When hexagonal InLaSi [P63/mmc] is calculated with PET-OMat-S (machine-learned potential), the E_f is -0.48 eV atom⁻¹.

We ran PBEsol+D3(BJ) on rhombohedral CdGeIn4O8 [R3m] (remark: doubtful: it includes the strain energy of another functional's geometry) and found that its E_f is -1.49 eV atom⁻¹.

We ran PET-OMAD-S (machine-learned potential) on tetragonal Al4GaSb5 [I-4m2] and found that its E_f is -0.12 eV atom⁻¹.

We ran r²SCAN on In4As3P [Cm] and found that its E_f is -0.38 eV atom⁻¹.

When monoclinic NbLuO4 [P2/c] is calculated with r²SCAN+D3(BJ)-ATM, the E_f is -3.45 eV atom⁻¹.

When monoclinic Al2In [C2/m] is calculated with r²SCAN, the E_f is 0.15 eV atom⁻¹.

When Ni5Ag [Cmmm] is calculated with r²SCAN, the E_f is 0.19 eV atom⁻¹.

Experiment gives CsNO3 (P31) a formation enthalpy of -118.11 kcal/mol (298 K). We ran MS-B86bl on rhombohedral CsNO3 [R32] and found that its E_f is -0.87 eV atom⁻¹.

When rhombohedral Zn4MgSe2Te3 [R3m] is calculated with MS2 (remark: doubtful: it includes the strain energy of another functional's geometry), the E_f is -0.56 eV atom⁻¹.

When cubic CdPtNbLi [F-43m] is calculated with r²SCAN, the E_f is -0.39 eV atom⁻¹.

When trigonal BSF [P3m1] is calculated with HSE06+D3(BJ) (remark: doubtful: it includes the strain energy of another functional's geometry), the E_f is -1.60 eV atom⁻¹.

When cubic InCu4Sc [F-43m] is calculated with PET-OMAD-S (machine-learned potential), the E_f is -0.29 eV atom⁻¹.

We ran rMS-RPBEl on orthorhombic FeVNb [Imma] and found that its E_f is -0.12 eV atom⁻¹.

We ran PET-OMAD-S (machine-learned potential) on trigonal SnGe4Pb [P3m1] and found that its E_f is 0.14 eV atom⁻¹.

We ran PET-OMat-S (machine-learned potential) on monoclinic Al3Zr5HfN3 [Cm] and found that its E_f is -1.10 eV atom⁻¹.

When Mg3ZnS4 [R-3m] is calculated with r²SCAN, the E_f is -1.43 eV atom⁻¹.

We ran OFR2 on orthorhombic MoW4Ta3 [Pmm2] and found that its E_f is 0.08 eV atom⁻¹.

We ran PBEsol on rhombohedral RhNaO2 [R3m] and found that its E_f is -1.13 eV atom⁻¹.

We ran RPA@r²SCAN on cubic SnOsVLi [F-43m] and found that its E_f is -0.23 eV atom⁻¹.

When tetragonal Zn4CaO5 [I4/mmm] is calculated with MACE-MPA-0 (machine-learned potential), the E_f is -1.73 eV atom⁻¹.

When trigonal Cd6TeSe5 [P31m] is calculated with PET-MAD-S 1.6 (machine-learned potential), the E_f is -0.73 eV atom⁻¹.

We ran MS-PBEl on InTaO4 [F-43m] and found that its E_f is -2.13 eV atom⁻¹.

We ran PBEsol on tetragonal Sc2As [P4/nmm] and found that its E_f is -1.04 eV atom⁻¹.

When monoclinic Bi2Au2KRb2Cs [Pm] is calculated with PBEsol, the E_f is -0.39 eV atom⁻¹.

Measurements on HfSi (Pnma) find a formation enthalpy of -34 kcal/mol (298 K, listed as formation energy). When FeB-type HfSi is calculated with r²SCAN+rVV10 (remark: doubtful: it includes the strain energy of another functional's geometry), the E_f is -0.88 eV atom⁻¹.

When tetragonal Al2NiCo5 [I4/mmm] is calculated with r²SCAN+rVV10, the E_f is -0.21 eV atom⁻¹.

When trigonal Ni2TaAs2 [P-3m1] is calculated with PBEsol, the E_f is -0.32 eV atom⁻¹.

We ran MACE-MPA-0 (machine-learned potential) on orthorhombic Ta4Nb3HfGe4 [Amm2] and found that its E_f is -0.39 eV atom⁻¹.

When rhombohedral PbSn4Si3 [R3m] is calculated with PBEsol, the E_f is 0.23 eV atom⁻¹.

When orthorhombic SnInNb [Cmcm] is calculated with HSE06, the E_f is -0.03 eV atom⁻¹.

We ran SCAN+rVV10 on Y2Ir2In [Immm] and found that its E_f is -0.92 eV atom⁻¹.

When trigonal Zn2Au2CaSr [P-3m1] is calculated with SevenNet-0 (machine-learned potential), the E_f is -0.62 eV atom⁻¹.